DFT results

InGaS2 in R3m was studied in PBEsol+D3, where its volume per atom equals 22.7 Å³ per atom. CoPtNi2Si4 in Pm was studied in GGA-PBEsol, where its N(E) within ~0.4 eV of E_F equals 0.294 states/eV per atom. Within GLLB-SC, a sheet of MoO3 is found to have an effective mass of electrons of 0.73 m₀. FePb2TaO6 in Fm-3m was studied in MACE-MPA-0 (machine-learned potential), where its volume per atom equals 13.3 Å³ per atom. In experiments on NiO (NaCl type, Fm-3m), the formation enthalpy is -58.4 kcal/mol (298 K). NiO in P4/nmm was studied in LDA (remark: doubtful: it includes the strain energy of another functional's geometry), where its heat of formation equals -0.66 eV/atom. Within revPBE+D3(BJ), CuAlSSe in R3m is found to have a volume per atom of 19.4 Å³ per atom. Within PET-MAD-S 1.6 (machine-learned potential), LaY in R3m (pressurized to 4 GPa) is found to have a volume per atom of 31.4 Å³ per atom. ZrCd3 in Pm-3m was studied in GGA-PBEsol, where its elastic constant C44 equals 59.09 GPa, its Poisson's ratio (Voigt–Reuss–Hill average) equals 0.324, its v_L (polycrystal) equals 4.011 km/s, its v_t (polycrystal) equals 2.047 km/s and its Debye temperature from elastic wave velocities equals 249.5 K. Within GGA-PBEsol, LaBiAl2O6 in P4/nbm is found to have a heat of formation of -2.75 eV/atom. Within optB88-vdW, LuAl3C3 in P6_3/mmc (remark: doubtful: the gap is so narrow that the bands may be crossed or inverted) is found to have a theoretical bandgap energy of 0.06 eV. Within PBE+D3(BJ), Al4Se3S in P3m1 (+0.8% biaxial strain in the (0001) plane) is found to have a strain component in the direction normal to (0001) of -0.437 %. Within r²SCAN, HfZr2SiO8 in C222 is found to have an effective mass of electrons of 0.94 m₀.